DFT results

At the DFT-PBEsol level, Al4Ni2Ti3 [C222, #21] (on the lattice of W3Ni2Al4) shows a mean nearest-neighbour (NN) spacing of 2.539 Å and a d_avg (Ti site to first-shell neighbours) of 2.719 Å.
According to DFT-PBEsol, Sr3ZrSn2O9 [Cmmm] (+2% biaxial strain in the (010) plane, other dimensions held) (remark: doubtful) has a mh* (harmonic average over directions) of 1.148 m0.
At the HSE06@PBE level, Y2CsCAs [P4mm, #99] shows a calculated minimum direct band gap of 1.272 eV.
At the DFT-PBE level, Ga3PAs2 [P3m1] shows a shear modulus (VRH average) of 44.09 GPa, an aggregate Young's modulus Y (VRH) of 108.3 GPa, an elastic stiffness c11 of 132.2 GPa, an elastic stiffness c12 of 37.49 GPa and an elastic stiffness c13 of 29.44 GPa.
At the DFT (r2SCAN) level, PdCoSbAs [Pmm2, #25] (+2.4% biaxial strain in the (001) plane) shows a unit-cell parameter a of 3.862 Å, a lattice constant b of 5.494 Å, a lattice constant c of 6.535 Å, a theoretical density of 8.671 g cm⁻³, a mean nearest-neighbour (NN) spacing of 2.506 Å and a distance from palladium to the closest atom in its first coordination shell of 2.644 Å.
According to DFT-PBEsol, a 2D form of vanadium(III) oxychloride (-1% biaxial strain in its plane) has an E_vac − EF of 5.13 eV.
At the DFT-PBEsol level, CuNa2LiSe2 [P-6m2, #187] (-1% biaxial strain in the (0001) plane) shows a strain energy per atom of 1.625 meV/atom and a direction-averaged in-plane stress σip (positive for tension) of -1.302 GPa.
At the DFT-PBE level, ordered Cd0.5Hg0.5BeTe2 [P3m1, #156] shows a CBM effective mass of 0.10 m0.
According to DFT (r2SCAN), Hf3Bi [P63/mmc] has an atomic volume of 22.3 Å³/atom.
At the PBE+D3(BJ) level, CuIn2 [I4/mmm, #139] shows an atomic volume of 20.1 Å³/atom.
According to PET-OMat-S (machine-learned potential), CoRuSi4 [R-3m, #166] has a bulk elastic modulus of 159 GPa.
At the DFT-PBEsol level, hafnia [Pbcn, #60] shows a CBM effective mass of 0.97 m0.